According to dielectric-dependent PBE0, a-Al0.6Mg0.4O1.3/GaN (remark: a learned potential made the glass) has a computed E_g,ins of 6.854 eV. According to r²SCAN+rVV10, Au(100) grown on PbZrO3(001) has a shortest interatomic distance across the interface of 2.28 Å and a dipole-induced potential shift at the interface of 1.30 eV. At the r²SCAN with HSE06 band edges level, CrB deposited on Ge(001) (remark: this method failed its lab check) shows an electron injection barrier of 0.56 eV and a hole injection barrier of 0.09 eV. According to r²SCAN+rVV10 with HSE06 band edges, Pd3Sn(111)/Ba3SiO5(110) (remark: this method failed a lab check: a barrier's change between two metals on one substrate) has an electron injection barrier of 2.65 eV and a hole injection barrier of 2.29 eV. According to r²SCAN+rVV10 with HSE06 band edges, LuPd(100)/TiO2(112) (I41/amd) (remark: this method failed a lab check: a barrier's change between two metals on one substrate) has an electron injection barrier of 0.21 eV and a hole injection barrier of 3.38 eV. According to r²SCAN+rVV10, SnSe2(0001) grown on HfSe2(0001) has a work of separation W_sep of 0.30 J/m2, a shortest interatomic distance across the interface of 3.79 Å and a dipole-induced potential shift at the interface of -0.02 eV. According to r²SCAN+rVV10, I-42d AgInSe2(110) on F-43m InAs(110) has an ideal work of separation of 1.11 J/m2, a shortest interatomic distance across the interface of 2.53 Å and a dipole-induced energy shift at the interface of 0.35 eV. According to r²SCAN with HSE06 band edges, ScCo deposited on 4H-SiC(0001) (remark: this method failed its lab check) has an electron injection barrier of 1.00 eV and a hole injection barrier of 2.14 eV. According to r²SCAN+rVV10, WSi2(001) grown on PdSe2(001) has a shortest interatomic distance across the interface of 2.27 Å and a dipole-induced potential shift at the interface of -0.15 eV. At the a dielectric-dependent hybrid + SOC level, the Y0.5Bi0.5LuO3/SrZrO3 heterojunction, coherently strained to (001)-oriented Y0.5Bi0.5LuO3 (remark: this method failed a lab check: barrier for electrons) shows a conduction band offset E_c(second layer) − E_c(first layer) of 0.442 eV. According to HSE06 + SOC, the AlN/Al0.5625Ga0.4375N heterojunction, coherently strained to (0001)-oriented AlN (remark: this method failed a lab check: barrier for holes) has a valence band offset E_v(first layer) − E_v(second layer) of -0.355 eV. At the HSE06 level, Sn substituting for Ge at the NiGe(001)/Ge(001) interface (1.03×10¹⁴ atoms/cm²) (remark: the contact is strongly strained; an idealized interface; the same calculation in r2SCAN failed its lab check) shows a substitutional impurity energy in the bulk of the germanium, referenced to the principal interfacial site of 0.56 eV, a dopant energy on the Ge lattice site in the third Ge atomic layer from the interface, relative to the primary interface site of 0.29 eV, an energy difference ΔE for Ge-site substitution in the first Ge atomic layer, measured from the main interface site of 0.00 eV and an energy at the Ge site in bulk NiGe relative to the main interface site of 0.53 eV. At the dielectric-dependent PBE0 level, a-MgSiO3/Si (remark: a learned potential made the glass; this method failed its lab check) shows a computed E_g,ins of 7.861 eV. At the r2SCAN level, WSi2 deposited on Si(001), with interfacial Zn shows an interfacial energy σ of 1.69 J/m2. According to r²SCAN+rVV10, cubic NbN(100) grown on RbTbS2(10-14) has a shortest interatomic distance across the interface of 2.38 Å and a dipole-induced potential shift at the interface of 0.56 eV. According to r²SCAN with HSE06 band edges, Sb deposited on AlSb(110) (remark: this method failed a lab check: a barrier's change between two contacts on one III–V crystal; this method failed a lab check: a barrier's change between two nitrides or other such compounds on Si or Ge) has an electron injection barrier of 0.91 eV and a hole injection barrier of 0.66 eV. At the r²SCAN+rVV10 with HSE06 band edges level, MoP(10-10)/BaAu2O4(101) (remark: this method failed a lab check: a barrier's change between two metals on one substrate) shows an electron injection barrier of 1.09 eV and a hole injection barrier of 1.92 eV. At the r²SCAN+rVV10 level, Cu2SiS3(010) grown on K2Se3(100) shows a work of separation W_sep of 0.76 J/m2, a shortest interatomic distance across the interface of 2.33 Å and a dipole-induced potential shift at the interface of 1.10 eV. At the r2SCAN level, Y deposited on AlN(0001) shows an interfacial energy σ of -0.07 J/m2. At the HSE06 + SOC level, the ZnSe/Hg0.1875Zn0.8125Se heterojunction, coherently strained to (001)-oriented GaAs shows a conduction band offset E_c(second layer) − E_c(first layer) of -0.488 eV, a valence band offset E_v(first layer) − E_v(second layer) of -0.171 eV, a computed energy gap of the first layer of 2.318 eV and a computed energy gap of the second layer of 1.659 eV. At the r2SCAN level, a-HfO2 with a Ti3Ru metal gate (remark: a learned potential made the glass) shows an electrode work function (WF) after interface cleavage of 3.517 eV and a rigid work of separation of 3.783 J/m2. According to r²SCAN+rVV10, RuO2(110) grown on Ca2PI(10-14) (remark: this method failed a lab check: work of separation) has a work of separation W_sep of 1.89 J/m2. At the r²SCAN+rVV10 with HSE06 band edges level, Fm-3m SrO(100) on Fddd Sc2S3(001) shows a valence band offset E_v(film) − E_v(substrate) of -1.07 eV and a conduction band offset E_c(film) − E_c(substrate) of 1.77 eV. At the r²SCAN+rVV10 with HSE06 band edges level, 1L-MoSi2N4/1L-MoTe2 (remark: this method failed a lab check: barrier for holes) shows a valence band offset E_v(bottom layer) − E_v(top layer) of 0.954 eV.